Compound	Case	Functional	Remark	Quadrupole coupling C_Q of ¹⁷O [MHz]	Field-gradient asymmetry η
InGaZnO₄ (amorphous, low density, 5.53 g/cm³)	O atom (bonded to 2 In and 1 Zn; 2.76 Å from the defect) at an O vacancy holding one H (charge -1; as H on metal; the missing O was bonded to 2 In and 1 Zn; nearest metals In at 2.0 Å, In at 2.1 Å, Zn at 2.7 Å, Zn at 3.5 Å and In at 3.6 Å)	r2SCAN meta-GGA	such values missed their lab check; a learned potential made the glass; it may ionize in a larger cell; metals trap two of the electrons, and in HSE06 such forms are almost never as stable as charge +1	4.52	0.70